## gas-phase dissociation ScCp2Br⁺ → ScCpBr + Cp⁺
ωB97M-V//ωB97X-D3(BJ) results
remark: not checked against measurements
fragmentation energy at 0 K: 4.32 eV

## bare (100)-oriented germanium surface with asymmetric dimers in a primitive (2×2) pattern, surface Ge atom (bonded to 3 Ge, and to In of the adsorbate; 0.3 Å below the adsorbate-free surface's top heavy atom; one of 2 alike) beside the adsorbed product of the step InMe2* → InMe* + Me* (earlier: InMe3 dissociates at its bond to Me), coverage = 0.78/nm2
r2SCAN+rVV10 results
remark: the product may have lower forms
minimum Ge–Ge bond length: 2.49 Å
d_max(Ge–Ge): 2.52 Å
bond length between surface Ge and adsorbate In: 2.69 Å

## GaN(10-10) with 1 ML NH2 atop surface Ga and 1 ML H atop surface N (one per site), band of the Hf-Cl stretch of Cl bonded to Hf (one mode per cell) at the reacting site after the step N-H* + HfCl4 → N-HfCl3* + HCl, 1.0 nm² supercell
r2SCAN+rVV10 results
remark: the product may have lower forms
harmonic wavenumber: 370 cm^-1
harmonic frequency ω of the deuterated analog (D for H): 369 cm^-1

## amorphous In-Ga-Zn oxide (In:Ga:Zn = 2:1:2), Zn atom (bonded to 4 O; to 5 O without the defect; 2.20 Å from the defect) at an O vacancy with one H 2.9 Å away (charge -1; as H on metal; the missing O was bonded to 2 Ga and 1 Zn; the metals nearest to the vacant site are In at 2.1 Å, In at 2.1 Å, Zn at 2.2 Å, Zn at 3.3 Å and Ga at 3.4 Å)
DFT (r2SCAN) results
remark: such values missed their lab check; a learned potential made the glass; it may ionize in a larger cell; metals trap two of the electrons, and in HSE06 such forms are almost never as stable as charge +1; includes a lasting rearrangement of the glass
⁶⁷Zn quadrupole coupling C_Q (eQV_zz/h): -28.3 MHz
quadrupolar asymmetry parameter η_Q: 0.55